DFT results

Crystal	Symmetry	Theory	Remark	CBM effective mass [m_0]
AlNbO<sub>4</sub>	Cmmm	GGA-PBEsol	-	0.85
LuScCCl2	P2/m	MS-PBEl	-	0.54
AlCuS<sub>4</sub>Zn<sub>2</sub>	I-42m	r²SCAN	-	0.22
Na<sub>2</sub>O<sub>6</sub>SeSi	R3	r²SCAN	-	0.67
AlIn<sub>3</sub>O<sub>8</sub>Zn<sub>2</sub>	R-3m	r²SCAN	-	0.25
CaGa<sub>2</sub>O<sub>5</sub>Pb	Cm	r²SCAN	-	0.36
Rb3AuCl2	I4/mmm	MS1	-	0.52
In<sub>2</sub>Lu<sub>2</sub>SSe<sub>5</sub>	Cm	rVV10	-	0.12
Ga3AlAs2Sb2	Pmm2	HSE	doubtful	0.14
Ba2MgS3	Immm	GGA-PBEsol	-	0.43
Au<sub>2</sub>La<sub>2</sub>OS<sub>5</sub>	P1	optB88-vdW	-	0.67
ordered La<sub>2</sub>Se<sub>2.75</sub>S<sub>0.25</sub>	Pm	N12	-	0.51
AsCaCdPSr	Cmc2<sub>1</sub>	r²SCAN	doubtful	0.18
As<sub>2</sub>BiMg<sub>4</sub>O<sub>12</sub>Sb	Amm2	DFT-LDA	-	0.78
GeN<sub>4</sub>SiZn<sub>2</sub>	Pc	GGA-PBEsol	-	0.26
CaGeK<sub>2</sub>O<sub>4</sub>	I-4	r²SCAN+D3(BJ)	-	0.44
Br<sub>2</sub>Cl<sub>4</sub>Cs<sub>2</sub>Ge	I4/mmm	MS-PBEl	-	0.84
Cu<sub>8</sub>F<sub>6</sub>S	R-3	r²SCAN	doubtful: the gap is so narrow that the bands may be inverted	0.69
AlGa<sub>2</sub>N<sub>5</sub>Tl<sub>2</sub>	R3m	HSE	-	0.07
SSeSn<sub>4</sub>Te<sub>2</sub>	R3m	BLYP	-	0.26
Al<sub>2</sub>P<sub>2</sub>S<sub>5</sub>Se	Cm	r²SCAN+D3(BJ)	doubtful	0.39
Ge<sub>2</sub>S<sub>6</sub>Sn	C2/c	GGA-PBEsol	-	0.38
BeMg<sub>2</sub>Se<sub>4</sub>Zn	I-42m	DFT-LDA	-	0.18
AlHgInTe<sub>4</sub>	I-4	optB88-vdW	-	0.10